one Ir atom filling a monovacancy 4.1 Å beneath the Cu(111) surface was studied in BEEF-vdW on rescaled rev-vdW-DF2 geometries (remark: the same calculation in rev-vdW-DF2 missed its lab check on pure metals), where its E_sub (Ir replacing Cu, solid Ir and Cu as references) equals 0.19 eV.
the gas-phase dissociation AlMe2(iPr) → AlMe2 + iPr was studied in PBE0-D3(BJ)//ωB97X-D3(BJ) (remark: not checked against measurements), where its bond dissociation energy at 0 K equals 2.86 eV.